Calculated properties

Crystal  Symmetry  System  Functional  Remark  Result
B20 CoSi  P213  Sb on Si's site  RPBE  a doubtful electronic state; not checked against measurements  P_min, lowest principal value of the elastic dipole tensor P_ij (P > 0 for expansion) 12.4 eV; intermediate principal elastic dipole component (sign convention: positive = expansive) 12.4 eV; largest principal value of the elastic dipole tensor (positive for lattice expansion) 15.7 eV
[Co(OH)4]²⁻ dianion in the aqueous phase  -  tetrahedral, quartet  B3LYP-D4/C-PCM with no outer waters  -  d(Co–OH) 1.998 Å
gaseous MnCl3⁻  -  sextet, anion of: manganese trichloride  ωB97X-D3(BJ)  -  zero-point energy 0.079 eV
the reaction MoCp(CO)2(NO)* → MoCp(CO)(NO)* + CO* on Mo(110) precovered with 11.4 H per nm²  -  1.75 nm² cell  harmonic transition-state theory on rev-vdW-DF2  this method missed its lab check on clean surfaces' barriers; the barrier may be too high, as the path starts above the reactants' lowest state; may be too fast, as any rise to the separated fragments isn't counted  log10(reaction probability per collision from the gas) at 300 °C, site blocking by the layer ignored 0.0
amorphous InGaZnO4 of low density (4.75 g/cm³)  -  O atom (bonded to 2 In and 1 Ga at 1.84 to 2.13 Å), defect-free, quenched sample 4  HSE06 on r²SCAN geometries  such values missed their lab check; a learned potential made the glass  nuclear quadrupole coupling constant C_Q of ¹⁷O 4.77 MHz
a-SiO2 with a surface OH coverage of 4.1 per nm²  -  reaction O-H* + Ru(EtCp)(dmpd) → O-Ru(EtCp)* + Hdmpd (Ru(EtCp)(dmpd) = (2,4-dimethylpentadienyl)(ethylcyclopentadienyl)ruthenium) at a full inhibitor layer of acetic acid (bound by AcOH + OH* → C2H3O2* + H2O; 3.4 per nm²), lateral cell area 1.45 nm², under 10 Pa of gas  transition-state theory on HSE06-D3(BJ)//r²SCAN+rVV10  not checked against measurements; from a constrained structure, not a true saddle; one patch of a glass that a learned potential made; the slab has a lower form; with estimated vibrations  log10 k_r (reverse reaction, k_r in s⁻¹) at 250 °C 11.8; log10 of the reaction probability at 250 °C -17.0
a free-standing (111) film of 5 cation layers cut from polar orthorhombic (Pca21) HfO2  -  polar axis c, with 1 × (OH⁻ added on the positive face and H⁺ added on the negative face) per 45 Å² cell  r²SCAN+rVV10  not checked against measurements  average metal–oxygen bond distance for O bonded to 2 cations at the negatively poled surface 2.00 Å; average partial charge (Bader) of O with cation coordination number 2 at the negative polar surface -1.28 e; average metal–oxygen bond distance for O bonded to 3 cations at the negatively poled surface 2.14 Å; average partial charge (Bader) of O with cation coordination number 3 at the negative polar surface -1.33 e; average metal–oxygen bond distance for O bonded to 4 cations at the negatively poled surface 2.17 Å; average partial charge (Bader) of O with cation coordination number 4 at the negative polar surface -1.33 e
NH3 on the Hf/N-terminated (100) surface of HfN  -  -  detailed balance with unit sticking on RPBE//rev-vdW-DF2  the same calculation in rev-vdW-DF2 missed its lab check on binding energies; the program warned about an electronic state  log10 of the desorption rate constant in s⁻¹ at 200 °C 9.6; log10 of the desorption rate constant in s⁻¹ at 300 °C 10.5; log10 of the desorption rate constant in s⁻¹ at 400 °C 11.1